First-principles data

At the HISS+SOC level, ordered AlAs0.4Sb0.6 (space group I-4m2, No. 119) (on the lattice of Ga5As2Sb3) shows a computed energy band gap of 1.7 eV.
At the DFT-r2SCAN level, Ba2SrMg2As4 (space group C2/m, No. 12) shows a mean Ba–neighbor distance (6 nearest neighbors) of 3.428 Å and a mean Sr–neighbor distance (6 nearest neighbors) of 3.239 Å.